First-principles data

## tetragonal (P42/nmc) HfO2 with Mg on 6.25% of the cation sites and compensating vacancies on 3.12% of the O sites, clamped to the polar phase's (111) plane at -2% biaxial strain, in its own lowest orientation, one quasi-random Hf30Mg2O62 cell
GGA-PBEsol results
remark: not checked against measurements; the tetragonal cell is distorted, and is tetragonal only on average
mean electronic dielectric constant: 4.87

## polar orthorhombic (Pca21) Hf0.5Zr0.5O2 with La on 3.12% of the cation sites and H on 1.56% of the anion sites, stress-free, one quasi-random Zr16Hf15LaO63H cell
r2SCAN+rVV10 results
remark: not checked against measurements
mean electronic dielectric constant: 4.90